Computed values

We ran HSE06 hybrid DFT on Mg5S4Se (R3m) and found that its calculated bandgap energy is 3.73 eV.
When SrSi4O9 (C2) is calculated with vdW-DF2, the calculated lowest direct bandgap is 4.278 eV.
We ran SevenNet-l3i5 (machine-learned potential) on LaAuSe2 (Pnnm) and found that its incompressibility is 37 GPa.
We ran vdW-DF2 on La3YC8 (Immm) (remark: doubtful: it includes the strain energy of another functional's geometry) and found that its mixing energy relative to YC2 and LaC2 in the I4/mmm structure is 25.37 meV per atom.